DFT results

Q: What does DFT-PBEsol give for neutral Sc on the Au site (ScAu) (8-fold site) in Au4RhSc5 [No. 123] (40-atom supercell, referenced to the pure elements)?
A: The formation energy is 1.87 eV.

Q: What does DFT-HSE06 give for S at the O position (SO) (next to 3 Ca and 3 Mg) in Ca2MgO3 [No. 164] (1 in every 12 substituted)?
A: The substitution energy is 3.23 eV.

Task: estimate the AM05 result for a neutral Ni-on-Mg antisite in Mg4RhNi [I422] (24-atom cell, from the pure elements) (remark: doubtful: it includes the strain energy of another functional's geometry).
Answer: formation energy 1.26 eV

Q: What does DFT-HSE06 give for the (010) surface plane of In3PSb2 [No. 8] (6.7 Å slab)?
A: The ionization energy is 4.96 eV.

Task: estimate the SevenNet-0 (machine-learned potential) result for the (10-11) surface plane of LaO3Y [No. 191] (16.2 Å slab).
Answer: surface energy 0.57 J/m2

Task: estimate the DFT-r2SCAN result for AgIn2Sr [No. 63].
Answer: density of states within about 0.4 eV of the Fermi level 0.356 states/eV per atom

Q: What does PET-OMAD-S (machine-learned potential) give for Al3In2N7Sc2 [No. 166]?
A: The bulk modulus is 218 GPa.

Q: What does DFT-PBEsol give for neutral Zn on the Mg site (ZnMg) (next to 1 Au, 3 Mg and 12 Zn) in AuMg3Zn8 [No. 8] (supercell size: 36 atoms)?
A: The density of states within about 0.4 eV of the Fermi level is 0.239 states/eV per atom.

Task: estimate the DFT-r2SCAN result for a neutral Si-on-Sn antisite in Si2GeSn [I212121] (32-atom cell).
Answer: mean outward shift of the defect site's first shell of neighbours -0.166 Å and largest shift of a host atom 0.171 Å

Q: What does DFT (LDA) give for the (110) surface plane of NiSiSr [No. 198] (8.8 Å slab) (remark: doubtful: it includes the strain energy of another functional's geometry)?
A: The surface energy is 1.34 J/m2.

Q: What does HSE12s give for BaInO5Ta [No. 15]?
A: The calculated smallest direct gap is 4.536 eV.

Q: What does BEEF-vdW give for the (010) surface plane of Se5Tl2 [No. 12] (12.3 Å slab)?
A: The ionization energy is 4.81 eV.

Task: estimate the DFT-HSE06 result for the (11-20) surface plane of AlLaO6W [No. 149] (7.6 Å slab).
Answer: surface energy 1.26 J/m2

Q: What does DFT-r2SCAN give for Ga5Al3N4P4 [Pm]?
A: The lattice constant a is 6.072 Å, the lattice constant b is 3.498 Å and the lattice constant c is 11.53 Å.

Q: What does DFT-PBEsol give for the (100) surface plane of AlCsH2 [No. 63] (8.9 Å slab)?
A: The electron affinity is 2.26 eV.

Q: What does WC give for the (11-20) surface of Ba2NiGe [R3m] (8.5 Å film) (remark: doubtful: it includes the strain energy of another functional's geometry)?
A: The surface energy is 0.75 J/m2.